* Ag(001) on RuB2(110) (ruthenium diboride structure): r2SCAN+rVV10 interfacial cleavage energy 2.56 J/m², work of adhesion (lesser of the work of separation and twice the metal surface energy) 2.56 J/m², Young contact angle θY 13 °, interfacial distance 2.01 Å
* tantalum triselenide (10-2) grown on Ag2GeS3(100): r2SCAN+rVV10 (remark: this method failed a lab check: work of separation) work of separation (WoS) 0.14 J/m²
* scandium vanadate (100) grown on sodium yttrium sulfide (0001): r2SCAN+rVV10 work of separation (WoS) 0.34 J/m², shortest distance across the interface 2.37 Å, interface dipole barrier 1.47 eV
* vanadium dihydride (111) grown on cadmium diarsenide (100): r2SCAN+rVV10 (remark: this method failed a lab check: work of separation) work of separation (WoS) 1.04 J/m²
* dihafnium sulfide (0001) grown on hexagonal copper aluminum oxide (10-10): r2SCAN+rVV10 (remark: this method failed a lab check: work of separation) work of separation (WoS) 3.32 J/m²
* F-43m BP(110) on P42/mnm CoF2(100): r2SCAN+rVV10 work of separation (WoS) 2.28 J/m², shortest distance across the interface 1.50 Å, interface dipole barrier 0.54 eV
* CuZn(110) on VB(111) (CrB structure): r2SCAN+rVV10 interfacial cleavage energy 3.51 J/m², work of adhesion (lesser of the work of separation and twice the metal surface energy) 3.23 J/m², Young contact angle θY 0 °, interfacial distance 1.76 Å
* carbon(001) (diamond type) with a cobalt aluminide (110) overlayer: r2SCAN+rVV10 (remark: this method failed its lab check) interfacial cleavage energy 3.34 J/m², work of adhesion (lesser of the work of separation and twice the metal surface energy) 3.34 J/m², Young contact angle θY 75 °
* P63/mmc SrCuAs(11-20) on Pnma ThSe2(001): r2SCAN+rVV10 work of separation (WoS) 1.42 J/m², shortest distance across the interface 2.47 Å, interface dipole barrier -0.43 eV
* thorium oxytelluride (001) grown on Ga2AsP(100) [zincblende (110)]: r2SCAN+rVV10 work of separation (WoS) 0.23 J/m², shortest distance across the interface 3.56 Å, interface dipole barrier -0.09 eV
* cesium oxide (10-14) grown on Sr3Sn2O7(100): r2SCAN+rVV10 work of separation (WoS) 0.81 J/m², shortest distance across the interface 2.44 Å, interface dipole barrier -1.29 eV
* P63/mmc V2AlC(0001) on Pnnm FeSe2(001): r2SCAN+rVV10 (remark: this method failed a lab check: work of separation) work of separation (WoS) 4.15 J/m²
* zirconium diselenide (0001) grown on zirconium disulfide (0001): r2SCAN+rVV10 work of separation (WoS) 0.33 J/m², shortest distance across the interface 3.62 Å, interface dipole barrier 0.05 eV
* AlGaN2(100) [wurtzite (11-20)] grown on ScAl3N4(010) [wurtzite (11-20)]: r2SCAN+rVV10 work of separation (WoS) 4.70 J/m², shortest distance across the interface 1.87 Å, interface dipole barrier 0.96 eV
* I-42d ZnSnP2(100) on P-4m2 Ga2AsP(001) [zincblende (100)], fit 4: r2SCAN+rVV10 interfacial separation energy per unit area 2.35 J/m², minimum film–substrate interatomic distance 2.35 Å, interface dipole potential step -0.64 eV
* rubidium pentasulfide (001) grown on hexagonal cadmium sulfide (10-10): r2SCAN+rVV10 work of separation (WoS) 0.35 J/m², shortest distance across the interface 2.63 Å, interface dipole barrier -1.25 eV